1. GaAl2P2As (P3m1), +3% isotropic strain within the (10-10) plane: GFN1-xTB (tight binding) strain-induced change in total energy 14.40 meV/atom, ⟨σ∥⟩ (tension positive) 3.457 GPa
2. Al5CoMoTi (P4/mmm), +1.5% uniaxial deformation along [100]: DFT (r2SCAN) computed band gap 0.0 eV